Simulation summary

## Si3GeO8 (C2, no. 5)
rigid-ion Morse (force field) results
maximum phonon frequency at Γ (simulation cell): 1082 cm⁻¹